| Formula | Symmetry | Case | Method | Electron effective mass [electron masses] |
|---|---|---|---|---|
| InGa$_{2}$P$_{3}$ | #119 | -1.2% axial strain in the [100] direction | rVV10 | 0.08 |
| Cd$_{2}$Mg$_{6}$S$_{5}$Se$_{3}$ | #156 | (0001) biaxial strain, ε$_{∥}$ = +3%, ε$_{⊥}$ = 0 | PBEsol | 0.20 |